DFT results

WC predicts that a neutral native Ga interstitial in Ga₃Al₃P₄Sb₂ in Cm (36-atom simulation cell, with respect to the elemental phases) (remark: doubtful: it includes the strain energy of another functional's geometry) has a formation energy of 2.44 eV.
r²SCAN gives a neutral Tl antisite on the La site in LaHg₂Tl in Fm3̄m (32-atom simulation cell, with respect to the elemental phases) a formation energy of 1.82 eV.
MACE-MPA-0 (machine-learned potential) predicts that neutral interstitial Cu in In₄AlPSb₄ in Cm (30-atom simulation cell, with respect to the elemental phases) has a formation energy of 1.06 eV.
r2SCAN+D3(BJ) predicts that a neutral In-on-Sc antisite (site 3 of 3) in Sc3InN4 in Cmmm (32-atom cell, from the pure elements) (remark: doubtful: it includes the strain energy of another functional's geometry) has a formation energy of 4.57 eV.
GGA-PBEsol predicts that a neutral Lu vacancy in Li3LuBr6 in C2 (50-atom cell, from the pure elements) has a formation energy of 10.13 eV.
vdW-DF3-opt2 predicts that a neutral Al vacancy (8-fold site) in RuCu2Al3 in P4/mmm (24-atom cell, from the pure elements) (remark: doubtful: it includes the strain energy of another functional's geometry) has a formation energy of 1.28 eV.
rev-vdW-DF2 predicts that a neutral Sr vacancy (next to 2 Ga and 5 Zn) in Sr4Zn3Ga in Pmm2 (32-atom cell, from the pure elements) (remark: doubtful: it includes the strain energy of another functional's geometry) has a formation energy of 1.79 eV.
TM predicts that a neutral missing C atom in Nb₄InGaC₂ in P6̄m2 (32-atom simulation cell, with respect to the elemental phases) (remark: doubtful: it includes the strain energy of another functional's geometry) has a formation energy of 2.77 eV.